DFT results

Compound	Case	Theory	Remark	Result
amorphous In-Ga-Zn oxide (In:Ga:Zn = 1:3:2)	Zn atom (bonded to 4 O; 3.74 Å from the defect) at an O vacancy holding one H (charge -1; as H on metal; the missing O was bonded to 2 Ga and 1 Zn; nearest metals Ga at 1.5 Å, Ga at 1.7 Å, Zn at 2.3 Å, Ga at 3.2 Å and Ga at 3.3 Å)	r2SCAN	not checked against measurements; a learned potential made the glass; metals trap two of the electrons, and in HSE06 such forms are almost never as stable as charge +1; without the cell's charged background, about 0.2 eV higher per unit of positive charge; with the core hole its sign may differ	initial-state contribution to the Zn 1s binding energy shift from the average over Zn atoms in the defect-free film 0.44 eV; initial-state Zn 1s core-level shift (CLS) from the same atom's binding energy in the pristine structure 0.10 eV
amorphous InGaZnO_x (In/Ga/Zn molar ratio 3/1/1)	O atom (bonded to 2 In and 2 Ga; 3.23 Å from the defect) at an O vacancy (charge +2; the missing O was bonded to 2 In and 1 Ga; nearest metals Ga at 1.8 Å, In at 2.0 Å, In at 2.5 Å, In at 3.4 Å and Zn at 3.5 Å)	r2SCAN	not checked against measurements; a learned potential made the glass; includes a lasting rearrangement of the glass; without the cell's charged background, about 0.2 eV higher per unit of positive charge; with the core hole its sign may differ	initial-state contribution to the O 1s binding energy shift from the average over O atoms in the defect-free film 0.96 eV; initial-state O 1s core-level shift (CLS) from the same atom's binding energy in the pristine structure 0.36 eV